Calculated properties

1. Ag$_{2}$S$_{2}$O$_{7}$ [P$\bar{1}$, #2], (010) facet, top layer O, then O: r²SCAN outward relaxation of surface O atoms relative to the slab center -0.31 angstrom
2. pyrite IrO$_{2}$, (100) facet, top layer O, then Ir: r²SCAN outward relaxation of surface O atoms relative to the slab center -0.01 angstrom
3. TiW [P2$_{1}$/m, #11], (011) facet, top layer Ti, then W: r²SCAN outward relaxation of surface Ti atoms relative to the slab center -0.13 angstrom
4. Mg$_{3}$ReH$_{7}$ [P6$_{3}$/mmc, #194], (11$\bar{2}$0) facet, top layer half a layer of H, then Mg$_{3}$ReH$_{3}$: r²SCAN outward relaxation of surface H atoms relative to the slab center 0.05 angstrom